First-principles data

1. AlBAs2 (No. 1), H_i× defect, pure-element reservoirs, 24-atom supercell: r²SCAN defect formation energy 1.47 eV